CCSD(T)//PBE0-D3(BJ) gives the gas-phase reaction HfEt4 + NH3 → HfEt3(NH2) + C2H6 (remark: not checked against measurements) a reaction enthalpy at 298 K of -129.9 kJ/mol. r2SCAN-D4//ωB97X-D3(BJ) gives the gas-phase ion-pair formation e⁻ + Bi(SH)2 → Bi(SH)⁺ + SH⁻ + e⁻ (remark: not checked against measurements) a thermochemical threshold energy at 0 K of 7.60 eV.